| Crystal | Space group | Method | Bulk modulus [GPa] |
|---|---|---|---|
| MoV3Ta3Se14 | R3, rhombohedral | r2SCAN+D4 | 39 |
| ordered GaSb0.25As0.75 | P3m1, trigonal | r2SCAN+rVV10 | 68 |